{"formula": "film of cubic Na2Te(110) on tetragonal CuInSe2(110), lattice match 2", "xc": "r2SCAN+rVV10", "ideal work of separation (W_sep) [J/m^2]": 0.466, "minimum interfacial distance [Å]": 2.62, "interface dipole potential step ΔV [eV]": -1.08}
{"formula": "Fm-3m DyH2(111) on Fm-3m ZrO2(111)", "xc": "r2SCAN+rVV10", "remark": "this method failed a lab check: work of separation", "ideal work of separation (W_sep) [J/m^2]": 2.06}
{"formula": "monoclinic BaTi2O5(10-1)/orthorhombic BaTiO3(010) stack", "xc": "r2SCAN+rVV10 with HSE06 band edges", "valence band lineup (BaTi2O5 measured from BaTiO3) [eV]": 0.212, "conduction band lineup (BaTi2O5 measured from BaTiO3) [eV]": 0.267}
{"formula": "hexagonal AuSn(10-11)/cubic PbTe(100) contact", "xc": "r2SCAN+rVV10 with HSE06 band edges", "remark": "this method failed a lab check: a barrier's change between two metals on one substrate", "barrier height ΦBp [eV]": 0.639}
{"formula": "Cd0.3125Zn0.6875Se/Hg0.3125Zn0.5625Mg0.125S0.3125Se0.6875 heterojunction on Zn0.875Cd0.125Se(001)", "xc": "HSE06 + spin-orbit coupling", "conduction band lineup (Hg0.3125Zn0.5625Mg0.125S0.3125Se0.6875 measured from Cd0.3125Zn0.6875Se) [eV]": -0.382, "valence band lineup (Cd0.3125Zn0.6875Se measured from Hg0.3125Zn0.5625Mg0.125S0.3125Se0.6875) [eV]": 0.0382, "calculated bandgap of Cd0.3125Zn0.6875Se [eV]": 1.90, "calculated bandgap of Hg0.3125Zn0.5625Mg0.125S0.3125Se0.6875 [eV]": 1.56}
{"formula": "Zr3Pd4Bi4", "sg": "I-42m", "xc": "DFT (r2SCAN)", "volume per atom [Å3/atom]": 24.3}
{"formula": "Pnma LaGaO3(100) on F-43m AlAs(110)", "xc": "r2SCAN+rVV10 with HSE06 band edges", "valence band lineup (LaGaO3 measured from AlAs) [eV]": -3.86, "conduction band lineup (LaGaO3 measured from AlAs) [eV]": -0.334}
{"formula": "Im-3m Cr(110) on R-3 ZnTiO3(10-14)", "xc": "r2SCAN+rVV10 with HSE06 band edges", "remark": "this method failed a lab check: a barrier's change between two metals on one substrate", "barrier height ΦBn [eV]": 0.727, "barrier height ΦBp [eV]": 4.03}
{"formula": "film of monoclinic TiS3(001) on tetragonal LaCuOSe(102)", "xc": "r2SCAN+rVV10", "ideal work of separation (W_sep) [J/m^2]": 0.585, "minimum interfacial distance [Å]": 2.38, "interface dipole potential step ΔV [eV]": 0.973}
{"formula": "rhombohedral KNdS2(10-14)/cubic BaSnO3(110) stack", "xc": "r2SCAN+rVV10 with HSE06 band edges", "remark": "4f levels left out", "valence band lineup (KNdS2 measured from BaSnO3) [eV]": 2.14, "conduction band lineup (KNdS2 measured from BaSnO3) [eV]": 2.63}
{"formula": "P-421m BaS3(101) on C2/c ZrMo2O8(20-1)", "xc": "r2SCAN+rVV10 with HSE06 band edges", "valence band lineup (BaS3 measured from ZrMo2O8) [eV]": 3.54, "conduction band lineup (BaS3 measured from ZrMo2O8) [eV]": 1.66}
{"formula": "film of trigonal CaCd2P2(10-11) on tetragonal AgAlSe2(110)", "xc": "r2SCAN+rVV10", "ideal work of separation (W_sep) [J/m^2]": 0.587, "minimum interfacial distance [Å]": 2.41, "interface dipole potential step ΔV [eV]": -1.41}
{"formula": "film of cubic Nb3Ge(111) on cubic Na2S(111)", "xc": "r2SCAN+rVV10", "minimum interfacial distance [Å]": 2.66, "interface dipole potential step ΔV [eV]": 2.49}
{"formula": "Cmc21 Ag2GeS3(010) on R-3m YOF(01-12), fit 2", "xc": "r2SCAN+rVV10 with HSE06 band edges", "valence band lineup (Ag2GeS3 measured from YOF) [eV]": 2.56, "conduction band lineup (Ag2GeS3 measured from YOF) [eV]": -2.48}
{"formula": "orthorhombic Al2TiO5(010)/trigonal CaO2H2(0001) stack", "xc": "r2SCAN+rVV10 with HSE06 band edges", "valence band lineup (Al2TiO5 measured from CaO2H2) [eV]": -1.06, "conduction band lineup (Al2TiO5 measured from CaO2H2) [eV]": -2.48}
{"formula": "Fm-3m DyH2(111) on F-43m InSb(110)", "xc": "r2SCAN+rVV10", "minimum interfacial distance [Å]": 2.87, "interface dipole potential step ΔV [eV]": -1.33}
{"formula": "film of hexagonal YInO3(11-20) on cubic ZnSe(110)", "xc": "r2SCAN+rVV10", "ideal work of separation (W_sep) [J/m^2]": 0.777, "minimum interfacial distance [Å]": 1.96, "interface dipole potential step ΔV [eV]": -0.899}
{"formula": "film of hexagonal BaAl2O4(0001) on rhombohedral MnTiO3(0001)", "xc": "r2SCAN+rVV10", "ideal work of separation (W_sep) [J/m^2]": 2.62, "minimum interfacial distance [Å]": 2.10, "interface dipole potential step ΔV [eV]": 0.455}
{"formula": "monolayer WS2 on Re(0001)", "xc": "r2SCAN+rVV10 with HSE06 band edges", "remark": "this method failed a lab check: a barrier's change between two contacts, against spectra", "barrier height ΦBn [eV]": 0.639, "barrier height ΦBp [eV]": 1.43}
{"formula": "film of cubic ScPd3(110) on cubic ThO2(110), lattice match 2", "xc": "r2SCAN+rVV10", "minimum interfacial distance [Å]": 2.21, "interface dipole potential step ΔV [eV]": 1.61}
{"formula": "film of cubic NbFeSb(110) on monoclinic TiS3(10-1), lattice match 2", "xc": "r2SCAN+rVV10", "ideal work of separation (W_sep) [J/m^2]": 2.08, "minimum interfacial distance [Å]": 2.12, "interface dipole potential step ΔV [eV]": -0.728}
{"formula": "InP(110) contacted by Pb", "xc": "DFT (r2SCAN)", "areal energy density of the interface [J/m^2]": 0.630}
{"formula": "film of cubic NaH(100) on tetragonal CuGaS2(103)", "xc": "r2SCAN+rVV10", "ideal work of separation (W_sep) [J/m^2]": 0.469, "minimum interfacial distance [Å]": 1.57, "interface dipole potential step ΔV [eV]": -1.49}
{"formula": "Mn3Cd on amorphous SiO2", "xc": "DFT (r2SCAN)", "remark": "a learned potential made the glass", "EWF [eV]": 3.84, "vacuum work function of the separated metal slab [eV]": 3.94, "unrelaxed W_sep [J/m^2]": 0.428}
{"formula": "Zr6Cu16Al7", "sg": "Fm-3m, no. 225", "xc": "DFT (r2SCAN)", "compression modulus [GPa]": 143}
{"formula": "rhombohedral PtTe(0001)/tetragonal ZrSiO4(100) contact", "xc": "r2SCAN+rVV10 with HSE06 band edges", "remark": "this method failed a lab check: a barrier's change between two metals on one substrate", "barrier height ΦBn [eV]": 2.31, "barrier height ΦBp [eV]": 4.18}
{"formula": "film of cubic ZnAl2S4(110) on tetragonal InGaP2(100) [zincblende (110)]", "xc": "r2SCAN+rVV10", "ideal work of separation (W_sep) [J/m^2]": 0.690, "minimum interfacial distance [Å]": 2.34, "interface dipole potential step ΔV [eV]": 0.597}
{"formula": "film of rhombohedral Sb2Te2Se(0001) on rhombohedral Al2O3(0001)", "xc": "r2SCAN+rVV10", "ideal work of separation (W_sep) [J/m^2]": 0.420, "minimum interfacial distance [Å]": 3.00, "interface dipole potential step ΔV [eV]": -0.674}
{"formula": "P21/m Nb2Se3(10-1) on P21/c Ag2SiS3(001)", "xc": "r2SCAN+rVV10", "remark": "this method failed a lab check: work of separation", "ideal work of separation (W_sep) [J/m^2]": 0.370}
{"formula": "film of rhombohedral SnSb2Te4(0001) on cubic ThO2(111)", "xc": "r2SCAN+rVV10", "ideal work of separation (W_sep) [J/m^2]": 0.324, "minimum interfacial distance [Å]": 3.07, "interface dipole potential step ΔV [eV]": 0.105}
{"formula": "hexagonal Zr(10-11)/tetragonal ZrSiO4(100) contact", "xc": "r2SCAN+rVV10 with HSE06 band edges", "remark": "this method failed a lab check: a barrier's change between two metals on one substrate", "barrier height ΦBn [eV]": 1.31, "barrier height ΦBp [eV]": 5.17}
{"formula": "hexagonal Al5C3N(0001)/cubic C(111) stack", "xc": "r2SCAN+rVV10 with HSE06 band edges", "valence band lineup (Al5C3N measured from C) [eV]": -0.473, "conduction band lineup (Al5C3N measured from C) [eV]": -3.48}